| formula | space group | method | total magnetic moment per atom [Bohr magnetons per atom] |
|---|---|---|---|
| RuYF6 | R-3m, rhombohedral | WC | 0.12 |